First-principles data

rhombohedral Ga5P3As2 [R3m] by GGA-PBE → hole conductivity effective mass (directional harmonic mean) 0.136 m0
LaBiAl2O6 [R32], -0.75% biaxial strain in the (0001) plane by GGA-PBE → hole conductivity effective mass (directional harmonic mean) 1.957 m0, ΔE vs. the undeformed cell 1.821 meV per atom, average in-plane normal stress (+ tensile, − compressive) -3.183 GPa
HfZrS4, free-standing 2D crystal, +6% biaxial strain in its plane by WC (remark: doubtful) → hole conductivity effective mass (directional harmonic mean) 1.097 m0
monoclinic HfO2 [C2/m] by GGA-PBEsol (remark: doubtful) → hole conductivity effective mass (directional harmonic mean) 4.932 m0
monoclinic Ga2Al2SiO8 [C2/m], -0.8% biaxial strain in the (001) plane by GGA-PBE (remark: doubtful) → hole conductivity effective mass (directional harmonic mean) 3.760 m0
4H-SiC [P6_3mc], -1.6% biaxial strain in the (0001) plane by GGA-PBE → hole conductivity effective mass (directional harmonic mean) 0.717 m0, ΔE vs. the undeformed cell 10.99 meV per atom, average in-plane normal stress (+ tensile, − compressive) -9.925 GPa [measured: unstrained SiC (4H, P63mc): hole mass 1 m_e (density-of-states)]
monoclinic Cu2InAlO4 [C2/m], -0.5% uniaxial strain along [100] by GGA-PBEsol (remark: doubtful) → hole conductivity effective mass (directional harmonic mean) 2.981 m0, uniaxial stress σ (positive in tension) -1.780 GPa
monoclinic ZnTiO3 [C2/m], on the lattice of ZnSnO3 by GGA-PBE (remark: doubtful) → hole conductivity effective mass (directional harmonic mean) 1.600 m0
triclinic Y2Ga2AlInN6 [P1] by LDA → hole conductivity effective mass (directional harmonic mean) 1.528 m0
cubic K3LaI6 [Fm-3m], on the lattice of K3LaBr6 by GGA-PBEsol (remark: doubtful) → hole conductivity effective mass (directional harmonic mean) 0.977 m0
tetragonal Ba2TiSnO6 [P4mm], +1% biaxial strain in the (001) plane by GGA-PBE (remark: doubtful) → hole conductivity effective mass (directional harmonic mean) 1.126 m0
rhombohedral NaYF4 [R-3m] by rVV10 (remark: doubtful) → hole conductivity effective mass (directional harmonic mean) 2.249 m0
Ga5AlP6 [C222], +1.2% biaxial strain in the (001) plane by PBEsol+D3(BJ) → hole conductivity effective mass (directional harmonic mean) 0.238 m0, ΔE vs. the undeformed cell 2.355 meV per atom, average in-plane normal stress (+ tensile, − compressive) 1.585 GPa
rhombohedral TaRuCN [R3m] by GGA-PBEsol (remark: doubtful: the gap is so narrow that the bands may be inverted) → hole conductivity effective mass (directional harmonic mean) 0.074 m0
tetragonal In2GaAlP4 [I-4], +2% biaxial strain in the (100) plane by GGA-PBEsol → hole conductivity effective mass (directional harmonic mean) 0.205 m0, ΔE vs. the undeformed cell 5.834 meV per atom, average in-plane normal stress (+ tensile, − compressive) 2.055 GPa
InAuS3 [C2/c], +2.4% biaxial strain in the (100) plane by RPBE+D3 → hole conductivity effective mass (directional harmonic mean) 1.452 m0
1T-HfS2 [P-3m1], +1% uniaxial strain along [1-100] by LDA → hole conductivity effective mass (directional harmonic mean) 0.629 m0
Ti2Sn3O10 [Cmmm], +3% shear strain between [001] and [010] by GGA-PBE → hole conductivity effective mass (directional harmonic mean) 1.753 m0, ΔE vs. the undeformed cell 2.864 meV per atom, stress in shear 2.632 GPa
LiBiTi2O6 [R3], +1% biaxial strain in the (0001) plane by GGA-PBE → hole conductivity effective mass (directional harmonic mean) 2.176 m0
tetragonal Ca2WTeO8 [I-4], -1% biaxial strain in the (100) plane by r²SCAN (remark: doubtful) → hole conductivity effective mass (directional harmonic mean) 2.939 m0
orthorhombic LaZrNO2 [Pmma], at 10 GPa by GGA-PBEsol (remark: doubtful) → hole conductivity effective mass (directional harmonic mean) 0.583 m0
tetragonal Li2TaNbO6 [P4/m] by GGA-PBEsol → hole conductivity effective mass (directional harmonic mean) 1.776 m0
trigonal LuScO3 [P3m1] by GGA-PBE → hole conductivity effective mass (directional harmonic mean) 0.805 m0
hexagonal Sr3ReH7 [P6_3/mmc], +1.5% uniaxial strain along [0001] by AM05 → hole conductivity effective mass (directional harmonic mean) 2.240 m0